Calculated properties

Hf2FeIr2CuGa2 [P-4m2] by r²SCAN -> Hf 5d contribution to N(EF) in states per eV per Hf atom 0.36, Fe 3d contribution to N(EF) in states per eV per Fe atom 1.29, Ir 5d contribution to N(EF) in states per eV per Ir atom 0.42, Cu 3d contribution to N(EF) in states per eV per Cu atom 0.13, Ga 4s contribution to N(EF) in states per eV per Ga atom 0.035, Ga 4p contribution to N(EF) in states per eV per Ga atom 0.28
intermetallic ZrRhGa₄ [Cmcm] by r²SCAN -> Zr 4d contribution to N(EF) in states per eV per Zr atom 0.75, Rh 4d contribution to N(EF) in states per eV per Rh atom 0.32, Ga 4s contribution to N(EF) in states per eV per Ga atom 0.035, Ga 4p contribution to N(EF) in states per eV per Ga atom 0.18
yttrium gold arsenide Y₂AuAs [Cmcm] by r²SCAN -> Y 4d contribution to N(EF) in states per eV per Y atom 0.53, Au 5d contribution to N(EF) in states per eV per Au atom 0.044, As 4s contribution to N(EF) in states per eV per As atom 0.004, As 4p contribution to N(EF) in states per eV per As atom 0.059
chromium tin selenide Cr₄SnSe₈ [R3̄m] by r²SCAN -> Cr 3d contribution to N(EF) in states per eV per Cr atom 0.27, Sn 5s contribution to N(EF) in states per eV per Sn atom 0.18, Sn 5p contribution to N(EF) in states per eV per Sn atom 0.041, Se 4p contribution to N(EF) in states per eV per Se atom 0.42
monoclinic rhenium dioxide [P2₁/c] by r²SCAN -> Re 5d contribution to N(EF) in states per eV per Re atom 0.22, O 2p contribution to N(EF) in states per eV per O atom 0.025
intermetallic Ti₈VBi₂ [C2/m] by r²SCAN -> Ti 3d contribution to N(EF) in states per eV per Ti atom 0.71, V 3d contribution to N(EF) in states per eV per V atom 0.42, Bi 6s contribution to N(EF) in states per eV per Bi atom 0.009, Bi 6p contribution to N(EF) in states per eV per Bi atom 0.076
intermetallic AgZnIn₂ [Amm2] by r²SCAN -> Ag 4d contribution to N(EF) in states per eV per Ag atom 0.044, Zn 3d contribution to N(EF) in states per eV per Zn atom 0.007, In 5s contribution to N(EF) in states per eV per In atom 0.11, In 5p contribution to N(EF) in states per eV per In atom 0.36
La4CoNi3 [Pmm2] by r²SCAN -> La 5d contribution to N(EF) in states per eV per La atom 0.78, La 4f contribution to N(EF) in states per eV per La atom 0.076, Co 3d contribution to N(EF) in states per eV per Co atom 0.57, Ni 3d contribution to N(EF) in states per eV per Ni atom 0.30
intermetallic Y₃Rh₂Ir [P3̄m1] by r²SCAN -> Y 4d contribution to N(EF) in states per eV per Y atom 0.24, Rh 4d contribution to N(EF) in states per eV per Rh atom 0.55, Ir 5d contribution to N(EF) in states per eV per Ir atom 0.27
LaRh2Bi2 [P4/nmm] by r²SCAN -> La 5d contribution to N(EF) in states per eV per La atom 0.64, La 4f contribution to N(EF) in states per eV per La atom 0.12, Rh 4d contribution to N(EF) in states per eV per Rh atom 0.60, Bi 6s contribution to N(EF) in states per eV per Bi atom 0.045, Bi 6p contribution to N(EF) in states per eV per Bi atom 0.34
BaMg2Au2Sn2 [R-3m] by r²SCAN -> Ba 5d contribution to N(EF) in states per eV per Ba atom 0.51, Au 5d contribution to N(EF) in states per eV per Au atom 0.047, Sn 5s contribution to N(EF) in states per eV per Sn atom 0.012, Sn 5p contribution to N(EF) in states per eV per Sn atom 0.34
calcium yttrium palladium phosphide CaYPd₂P₂ [P3̄m1] by r²SCAN -> Ca 3d contribution to N(EF) in states per eV per Ca atom 0.094, Y 4d contribution to N(EF) in states per eV per Y atom 0.20, Pd 4d contribution to N(EF) in states per eV per Pd atom 0.17, P 3p contribution to N(EF) in states per eV per P atom 0.23
Ti5CoPd4 [Pmm2] by r²SCAN -> Ti 3d contribution to N(EF) in states per eV per Ti atom 1.24, Co 3d contribution to N(EF) in states per eV per Co atom 0.38, Pd 4d contribution to N(EF) in states per eV per Pd atom 0.27
LaAu4In [F-43m] by r²SCAN -> La 5d contribution to N(EF) in states per eV per La atom 0.22, La 4f contribution to N(EF) in states per eV per La atom 0.034, Au 5d contribution to N(EF) in states per eV per Au atom 0.030, In 5s contribution to N(EF) in states per eV per In atom 0.058, In 5p contribution to N(EF) in states per eV per In atom 0.25
intermetallic Gd₃Mg₂Au₃In [Amm2] by r²SCAN -> Gd 5d contribution to N(EF) in states per eV per Gd atom 0.98, Gd 4f contribution to N(EF) in states per eV per Gd atom 0.050, Au 5d contribution to N(EF) in states per eV per Au atom 0.066, In 5s contribution to N(EF) in states per eV per In atom 0.040, In 5p contribution to N(EF) in states per eV per In atom 0.78
MnInCr4S8 [F-43m] by r²SCAN -> Mn 3d contribution to N(EF) in states per eV per Mn atom 0.44, In 5s contribution to N(EF) in states per eV per In atom 0.15, In 5p contribution to N(EF) in states per eV per In atom 0.18, Cr 3d contribution to N(EF) in states per eV per Cr atom 0.62, S 3p contribution to N(EF) in states per eV per S atom 0.12